Calculated properties

r2SCAN meta-GGA predicts that V12IrSn3 (Pmmm, #47) has a mean net atomic charge of V from Bader analysis of 0.51 e, a mean net atomic charge of Ir from Bader analysis of -2.38 e and a mean net atomic charge of Sn from Bader analysis of -1.24 e. r2SCAN meta-GGA predicts that Fe2Sn3 (P-4c2, #116) has a mean net atomic charge of Fe from Bader analysis of 0.01 e and a mean net atomic charge of Sn from Bader analysis of -0.01 e. r²SCAN+rVV10 predicts that Ba3Sr2LaTe6 (C2/m, #12) has a mean net atomic charge of Ba from Bader analysis of 1.35 e, a mean net atomic charge of Sr from Bader analysis of 1.47 e, a mean net atomic charge of La from Bader analysis of 1.67 e and a mean net atomic charge of Te from Bader analysis of -1.45 e. r2SCAN meta-GGA predicts that Ba2Pt6ZnGe (C2/m, #12) has a mean net atomic charge of Ba from Bader analysis of 1.37 e, a mean net atomic charge of Pt from Bader analysis of -0.62 e, a mean net atomic charge of Zn from Bader analysis of 0.44 e and a mean net atomic charge of Ge from Bader analysis of 0.54 e. r²SCAN+U gives InPuCl5 (P1, #1) a mean net atomic charge of In from Bader analysis of 1.29 e, a mean net atomic charge of Pu from Bader analysis of 2.10 e and a mean net atomic charge of Cl from Bader analysis of -0.68 e. r2SCAN meta-GGA predicts that La3AgAl3Ge2 (P-62m, #189) has a mean net atomic charge of La from Bader analysis of 1.35 e, a mean net atomic charge of Ag from Bader analysis of -1.49 e, a mean net atomic charge of Al from Bader analysis of 0.23 e and a mean net atomic charge of Ge from Bader analysis of -1.62 e. r2SCAN meta-GGA predicts that Sc2(SeO3)2(SeO4) (P21/c, #14) has a mean net atomic charge of Sc from Bader analysis of 2.20 e, a mean net atomic charge of Se from Bader analysis of 2.44 e and a mean net atomic charge of O from Bader analysis of -1.17 e. r2SCAN meta-GGA predicts that AuIn2S3Cl (R-3m, #166) has a mean net atomic charge of Au from Bader analysis of 0.24 e, a mean net atomic charge of In from Bader analysis of 1.46 e, a mean net atomic charge of S from Bader analysis of -0.83 e and a mean net atomic charge of Cl from Bader analysis of -0.66 e. r2SCAN meta-GGA predicts that TiWP (P-62m, #189) has a mean net atomic charge of Ti from Bader analysis of 1.39 e, a mean net atomic charge of W from Bader analysis of 0.05 e and a mean net atomic charge of P from Bader analysis of -1.44 e. r2SCAN meta-GGA predicts that BaPtSi2 (R-3m, #166) has a mean net atomic charge of Ba from Bader analysis of 1.21 e, a mean net atomic charge of Pt from Bader analysis of -1.74 e and a mean net atomic charge of Si from Bader analysis of 0.26 e. r²SCAN+rVV10 predicts that K3YAc2Se6 (C2/m) has a mean net atomic charge of K from Bader analysis of 0.80 e, a mean net atomic charge of Y from Bader analysis of 1.99 e, a mean net atomic charge of Ac from Bader analysis of 1.99 e and a mean net atomic charge of Se from Bader analysis of -1.40 e. r2SCAN meta-GGA gives YSc3Al4 (Pmma, #51) a mean net atomic charge of Y from Bader analysis of 1.26 e, a mean net atomic charge of Sc from Bader analysis of 1.28 e and a mean net atomic charge of Al from Bader analysis of -1.27 e. r2SCAN meta-GGA gives DyNiGe2 (Cmcm, #63) a mean net atomic charge of Dy from Bader analysis of 1.62 e, a mean net atomic charge of Ni from Bader analysis of -0.58 e and a mean net atomic charge of Ge from Bader analysis of -0.52 e. r²SCAN+rVV10 gives In7Sn2Bi3 (P2/m) a mean net atomic charge of In from Bader analysis of 0.09 e, a mean net atomic charge of Sn from Bader analysis of -0.08 e and a mean net atomic charge of Bi from Bader analysis of -0.16 e. r²SCAN+U gives Rb3AgNi2F9 (C2/m, #12) a mean net atomic charge of Rb from Bader analysis of 0.91 e, a mean net atomic charge of Ag from Bader analysis of 1.21 e, a mean net atomic charge of Ni from Bader analysis of 1.51 e and a mean net atomic charge of F from Bader analysis of -0.77 e. r2SCAN meta-GGA predicts that Ca3Cd2Ga (P-3m1) has a mean net atomic charge of Ca from Bader analysis of 1.31 e, a mean net atomic charge of Cd from Bader analysis of -1.19 e and a mean net atomic charge of Ga from Bader analysis of -1.55 e. r2SCAN meta-GGA predicts that TlBe2(BO3)F2 (R32, #155) has a mean net atomic charge of Tl from Bader analysis of 0.90 e, a mean net atomic charge of Be from Bader analysis of 1.77 e, a mean net atomic charge of B from Bader analysis of 2.43 e, a mean net atomic charge of O from Bader analysis of -1.69 e and a mean net atomic charge of F from Bader analysis of -0.89 e. r²SCAN+rVV10 predicts that zirconium tetrachloride (Pca21, #29) has a mean net atomic charge of Zr from Bader analysis of 2.41 e and a mean net atomic charge of Cl from Bader analysis of -0.60 e. r2SCAN meta-GGA predicts that La14YIn (P4/mmm) has a mean net atomic charge of La from Bader analysis of 0.09 e, a mean net atomic charge of Y from Bader analysis of 0.33 e and a mean net atomic charge of In from Bader analysis of -1.60 e. r2SCAN meta-GGA predicts that Ca2PtGe2 (P4/mbm, #127) has a mean net atomic charge of Ca from Bader analysis of 1.34 e, a mean net atomic charge of Pt from Bader analysis of -1.18 e and a mean net atomic charge of Ge from Bader analysis of -0.75 e. r2SCAN meta-GGA gives Gd3VO7 (C2221, #20) a mean net atomic charge of Gd from Bader analysis of 2.15 e, a mean net atomic charge of V from Bader analysis of 2.39 e and a mean net atomic charge of O from Bader analysis of -1.26 e. r2SCAN meta-GGA gives Mg2VRh5B2 (P4/mbm, #127) a mean net atomic charge of Mg from Bader analysis of 1.64 e, a mean net atomic charge of V from Bader analysis of 1.15 e, a mean net atomic charge of Rh from Bader analysis of -0.86 e and a mean net atomic charge of B from Bader analysis of -0.05 e. r²SCAN+rVV10 predicts that C4H6O2N2 (P21/c) has a mean net atomic charge of C from Bader analysis of 0.94 e, a mean net atomic charge of H from Bader analysis of 0.24 e, a mean net atomic charge of O from Bader analysis of -1.26 e and a mean net atomic charge of N from Bader analysis of -1.34 e. r²SCAN+rVV10 predicts that C3H5F6FeN4O3P (P-1) has a mean net atomic charge of Fe from Bader analysis of 1.23 e, a mean net atomic charge of C from Bader analysis of 0.39 e, a mean net atomic charge of P from Bader analysis of 4.00 e, a mean net atomic charge of O from Bader analysis of -0.34 e, a mean net atomic charge of N from Bader analysis of -0.19 e and a mean net atomic charge of H from Bader analysis of 0.07 e. r2SCAN meta-GGA predicts that Ba3UO6 (P21/c, #14) has a mean net atomic charge of Ba from Bader analysis of 1.58 e, a mean net atomic charge of U from Bader analysis of 2.93 e and a mean net atomic charge of O from Bader analysis of -1.28 e. r2SCAN meta-GGA gives Ba2LaF7 (P21/c, #14) a mean net atomic charge of Ba from Bader analysis of 1.73 e, a mean net atomic charge of La from Bader analysis of 2.36 e and a mean net atomic charge of F from Bader analysis of -0.83 e. r2SCAN meta-GGA predicts that TiCrPd14 (P4/mmm, #123) has a mean net atomic charge of Ti from Bader analysis of 1.62 e, a mean net atomic charge of Cr from Bader analysis of 1.05 e and a mean net atomic charge of Pd from Bader analysis of -0.19 e. r²SCAN+U predicts that CaMnTeO6 (P-31c, #163) has a mean net atomic charge of Ca from Bader analysis of 1.69 e, a mean net atomic charge of Mn from Bader analysis of 2.02 e, a mean net atomic charge of Te from Bader analysis of 3.43 e and a mean net atomic charge of O from Bader analysis of -1.19 e. r²SCAN+rVV10 predicts that La4SbSe3 (Cmmm) has a mean net atomic charge of La from Bader analysis of 1.56 e, a mean net atomic charge of Sb from Bader analysis of -1.70 e and a mean net atomic charge of Se from Bader analysis of -1.51 e. r²SCAN+rVV10 predicts that Fr2LiBiBr6 (Fm-3m, #225) has a mean net atomic charge of Fr from Bader analysis of 0.87 e, a mean net atomic charge of Li from Bader analysis of 0.91 e, a mean net atomic charge of Bi from Bader analysis of 1.54 e and a mean net atomic charge of Br from Bader analysis of -0.70 e. r2SCAN meta-GGA gives K2MgRh2O6 (R-3, #148) a mean net atomic charge of K from Bader analysis of 0.85 e, a mean net atomic charge of Mg from Bader analysis of 1.74 e, a mean net atomic charge of Rh from Bader analysis of 1.58 e and a mean net atomic charge of O from Bader analysis of -1.10 e. r²SCAN+rVV10 predicts that KTlAg2Br6 (R3, #146) has a mean net atomic charge of K from Bader analysis of 0.84 e, a mean net atomic charge of Tl from Bader analysis of 1.14 e, a mean net atomic charge of Ag from Bader analysis of 0.54 e and a mean net atomic charge of Br from Bader analysis of -0.51 e.